Ni2PdGe4 [R-3m, rhombohedral] by vdW-DF2 → near-Fermi-level density of states (DOS, window half-width ≈ 0.2 eV) 0.367 states/eV per atom
Zn3AuMg2 [R-3m, rhombohedral] by AM05 → near-Fermi-level density of states (DOS, window half-width ≈ 0.2 eV) 0.260 states/eV per atom
Nb2HfSe6 [P-31m, trigonal] by LDA+SOC → near-Fermi-level density of states (DOS, window half-width ≈ 0.2 eV) 0.550 states/eV per atom
LuCo2Ge2 [I4/mmm] by MS-B86bl → near-Fermi-level density of states (DOS, window half-width ≈ 0.2 eV) 0.412 states/eV per atom